Calculated properties

* Li7NbO6 in R3, (10-10)-plane biaxial strain: +3%, cell clamped out of plane: PBE (remark: doubtful) harmonic mean of the directional hole effective masses 1.354 mₑ
* LiF in Fm-3m: WC (remark: doubtful) harmonic mean of the directional hole effective masses 2.294 mₑ
* MgNb2O6 in P21/c: PBEsol harmonic mean of the directional hole effective masses 3.329 mₑ, energy difference ΔE with respect to the Pbcn ordered configuration 36.99 meV/atom
* Ga3AlO6 in R3: PBE harmonic mean of the directional hole effective masses 1.512 mₑ
* GeSiO4 in P21/c, +2% uniaxial strain along [001], other dimensions held: PBEsol harmonic mean of the directional hole effective masses 1.292 mₑ, E_strained − E_unstrained 4.406 meV/atom, uniaxial tensile stress (negative in compression) 7.893 GPa
* InAl3O6 in R-3, R-3 order with 50% unlike pairs: LDA (remark: doubtful) harmonic mean of the directional hole effective masses 2.012 mₑ
* Sc2AsPO8 in I-4m2, +1.5% biaxial strain parallel to (001): r2SCAN harmonic mean of the directional hole effective masses 3.113 mₑ, E_strained − E_unstrained 3.421 meV/atom, mean in-plane stress σ∥ (positive = tensile) 3.602 GPa
* YAlO3 in Imma: LDA harmonic mean of the directional hole effective masses 0.989 mₑ
* CuF2, sheet, -1.2% biaxial strain in its plane: RPBE+D3 harmonic mean of the directional hole effective masses 3.155 mₑ, maximum local spin moment 0.693 μB
* Ge2PBr, sheet, +1.2% uniaxial strain along a shortest lattice vector: PBE harmonic mean of the directional hole effective masses 0.390 mₑ, E_strained − E_unstrained 0.873 meV/atom, uniaxial stress as force per unit width (positive for tension) 1.088 N/m
* Ga3AlN4 in Pm, at 4 GPa: PBE harmonic mean of the directional hole effective masses 0.579 mₑ
* C in Fd-3m, -3% biaxial strain parallel to (001): PBE+D3 harmonic mean of the directional hole effective masses 0.330 mₑ, E_strained − E_unstrained 39.05 meV/atom, mean in-plane stress σ∥ (positive = tensile) -38.75 GPa [measured: unstrained C (diamond, Fd-3m): hole mass = 1.1 m_e (300 K)]